RhLaC$_{2}$ (#76), electron carriers
functional: r2SCAN with spin–orbit coupling
remark: The undoped crystal's own electrons and holes change the coefficient by 10 μV/K or more up to 10²⁰ per cm³ at 300 K, up to 10²¹ at 600 K and up to 10²¹ at 900 K, and the second set's often at heavier doping and lower temperature too. Those values, of which some even have their sign reversed, hang on the gap, and on giving electrons and holes the same relaxation time. r2SCAN can close a real gap. HSE06 gives these bands a gap of 0.19 eV
maximum PF/τ at room temperature with a Seebeck coefficient of at least 100 μV/K in magnitude: 7.0 ×10¹⁰ W/(m K² s)

SbAsO$_{4}$ (#11), p-type transport
functional: r2SCAN with spin–orbit coupling
peak relaxation-time-normalized power factor at room temperature: 25 ×10¹⁰ W/(m K² s)
peak relaxation-time-normalized power factor at 600 K: 57 ×10¹⁰ W/(m K² s)
peak relaxation-time-normalized power factor at 900 K: 79 ×10¹⁰ W/(m K² s)

PrBa$_{2}$SbO$_{6}$ (#225), electron carriers
functional: r2SCAN with spin–orbit coupling
peak relaxation-time-normalized power factor at room temperature: 12 ×10¹⁰ W/(m K² s)
peak relaxation-time-normalized power factor at 600 K: 40 ×10¹⁰ W/(m K² s)
peak relaxation-time-normalized power factor at 900 K: 73 ×10¹⁰ W/(m K² s)

NaCl-type DyP, p-type transport
functional: r2SCAN with spin–orbit coupling
remark: The undoped crystal's own electrons and holes change the coefficient by 10 μV/K or more up to 10²⁰ per cm³ at 300 K, up to 10²¹ at 600 K and up to 10²¹ at 900 K, and the second set's often at heavier doping and lower temperature too. Those values, of which some even have their sign reversed, hang on the overlap, and on giving electrons and holes the same relaxation time. r2SCAN can close a real gap. In the DFT code and without spin-orbit coupling, HSE06 gives these bands no gap
peak relaxation-time-normalized power factor at room temperature: 0.91 ×10¹⁰ W/(m K² s)
peak relaxation-time-normalized power factor at 600 K: 3.8 ×10¹⁰ W/(m K² s)
peak relaxation-time-normalized power factor at 900 K: 8.2 ×10¹⁰ W/(m K² s)

NiAs-type MgTe (P63/mmc), electrons
functional: HSE06 with spin–orbit coupling
peak relaxation-time-normalized power factor at room temperature: 4.5 ×10¹⁰ W/(m K² s)
peak relaxation-time-normalized power factor at 600 K: 13 ×10¹⁰ W/(m K² s)
peak relaxation-time-normalized power factor at 900 K: 23 ×10¹⁰ W/(m K² s)

SnAuTb (#186), electron carriers
functional: HSE06 hybrid DFT
peak relaxation-time-normalized power factor at room temperature: 4.3 ×10¹⁰ W/(m K² s)
peak relaxation-time-normalized power factor at 600 K: 13 ×10¹⁰ W/(m K² s)
peak relaxation-time-normalized power factor at 900 K: 21 ×10¹⁰ W/(m K² s)

Zr$_{2}$ZnNaF$_{11}$ (#12), electron carriers
functional: r2SCAN with spin–orbit coupling
remark: The electrons are so heavy that they may hop rather than move in bands, which the calculation assumes
peak relaxation-time-normalized power factor at room temperature: 17 ×10¹⁰ W/(m K² s)
peak relaxation-time-normalized power factor at 600 K: 16 ×10¹⁰ W/(m K² s)
peak relaxation-time-normalized power factor at 900 K: 13 ×10¹⁰ W/(m K² s)

Sn$_{2}$SrAs$_{2}$ (#166), electron carriers
functional: HSE06 with spin–orbit coupling
peak relaxation-time-normalized power factor at room temperature: 24 ×10¹⁰ W/(m K² s)
peak relaxation-time-normalized power factor at 600 K: 53 ×10¹⁰ W/(m K² s)
peak relaxation-time-normalized power factor at 900 K: 83 ×10¹⁰ W/(m K² s)